According to r2SCAN, Zr$_{3}$Ru$_{3}$Si$_{2}$Ge [P-62c, no. 190] has a volume per atom of 16.1 Å^3/atom.
According to rev-vdW-DF2, Mo$_{2}$VSe$_{2}$Te$_{4}$ [P3m1, no. 156] has a volume per atom of 24.3 Å^3/atom.
According to N12, Pb$_{4}$SnS$_{3}$Se$_{2}$ [I4/mmm, no. 139] (-1% uniaxial strain along [110]) has a volume per atom of 26.7 Å^3/atom.
At the r2SCAN level, Nb$_{4}$Zn$_{3}$ [P6/mmm, no. 191] shows a volume per atom of 16.1 Å^3/atom.
According to MACE-MPA-0 (machine-learned potential), SrNi2Ga2 [I4/mmm] has a volume per atom of 19.0 Å^3/atom.
At the PBEsol level, Cs$_{2}$Rb$_{2}$AgAuP$_{2}$ [C2, no. 5] shows a volume per atom of 31.8 Å^3/atom.
According to HSE06, WAl$_{2}$ [P6$_{4}$22, no. 181] has a volume per atom of 15.2 Å^3/atom.
According to r2SCAN+rVV10, Nb2SSeTe2 [P3m1] (P3m1-ordered, unlike-pair fraction 0%) has a volume per atom of 24.3 Å^3/atom.
At the PET-OMat-S (machine-learned potential) level, FeRhIr$_{4}$ [Amm2, no. 38] shows a volume per atom of 14.1 Å^3/atom.
At the rev-vdW-DF2 level, ordered Al$_{3}$Te$_{3.5}$Se$_{0.5}$ [Pm, no. 6] (at 1.5 GPa) shows a volume per atom of 25.4 Å^3/atom.
According to MACE-MPA-0 (machine-learned potential), Co$_{5}$Zn$_{3}$ [Cmmm, no. 65] has a volume per atom of 11.9 Å^3/atom.
At the PBEsol level, Ba$_{3}$SrTaNbO$_{9}$ [P3m1, no. 156] (+3% biaxial strain in the (0001) plane) shows a volume per atom of 15.7 Å^3/atom.
At the HSE12s level, ZrHf2N [P4/nmm] shows a volume per atom of 17.5 Å^3/atom.
According to LAK, Ba$_{4}$AsTe$_{2}$I [I4/mmm, no. 139] has a volume per atom of 44.6 Å^3/atom.
According to PBEsol, Sr$_{3}$PbCu$_{2}$O$_{6}$ [P1, no. 1] (C2 order) has a volume per atom of 14.3 Å^3/atom.
At the PBEsol level, Sr$_{2}$UCu$_{2}$S$_{5}$ [C2/m, no. 12] (+3% uniaxial strain along [001]) shows a volume per atom of 21.0 Å^3/atom.